DFT results

[r2SCAN ΔSCF on r2SCAN+rVV10 geometries] α-cristobalite SiO₂(101) surface with 4.9 single silanol groups per nm², Sb atom (in C8H23OSb2Si2; bonded to 2 Si and Sb) of the adsorbed product of the step O-Sb(OEt)2* + Sb(SiMe3)3 → O-Sb(OEt)(Sb(SiMe3)2)* + SiMe3(OEt) (earlier: Sb(OEt)3 binds at O-H and loses OEt as EtOH), coverage 0.61 per nm² (remark: not checked against measurements; the product may have lower forms): initial-state part of the Sb 3d5/2 shift (relative to Sb bonded to 3 Si in gaseous Sb(SiMe3)3) = 1.16 eV